regular Si-Si bond near the SiO2/relaxed Si0.25Ge0.75(001) interface, 0.7 Å into the Si0.25Ge0.75 from interface 2, total charge 0, reaction: Si-Si + NH3 → Si-NH2 + H-Si
functional: HISS
remark: one path at one site in one model; an end point may not be fully relaxed; more than one step, with one saddle converged; not checked against measurements
ETS relative to neutral site + NH3(g): 2.78 eV